{"formula": "ScCu2AlO4", "sg": "#12", "xc": "PBEsol", "cell length a [Å]": 11.47, "lattice constant b [Å]": 3.025, "c [Å]": 5.285, "density [g/cm³]": 4.821, "mean distance to the closest neighbouring atom [Å]": 1.882, "angle β between the conventional lattice vectors a and c [°]": 98.68}
{"formula": "KSb2", "sg": "#227", "xc": "PBEsol", "remark": "doubtful", "DOS within ~0.2 eV of EF [states/eV per atom]": 0.844}
{"formula": "Ga4As3Sb", "sg": "Amm2", "xc": "WC", "computed electronic band gap [eV]": 0.00, "measured": "GaAs0.75Sb0.25 (alloy, F-43m): band gap 1.08 eV (film, 300 K, photoemission)"}
{"formula": "ZrMoN2", "sg": "P-3m1", "xc": "PET-OMat-S (machine-learned potential)", "bulk modulus [GPa]": 258}
{"formula": "PtPdNi2Si4", "sg": "Pm", "case": "-2.4% biaxial strain in the (010) plane", "xc": "PBE", "cell length a [Å]": 5.274, "lattice constant b [Å]": 3.569, "c [Å]": 5.765, "density [g/cm³]": 8.129, "mean distance to the closest neighbouring atom [Å]": 2.340, "minimum first-shell coordination distance d_min of Si [Å]": 2.278}
{"formula": "ordered Sc0.8Al0.2N", "sg": "#166", "xc": "SCAN", "computed electronic band gap [eV]": 0.53}
{"formula": "CaCuOSe", "sg": "Pmmm", "xc": "PBEsol", "volume [Å³/atom]": 18.2}
{"formula": "SnTiO3", "sg": "#74", "xc": "r2SCAN", "volume [Å³/atom]": 12.1}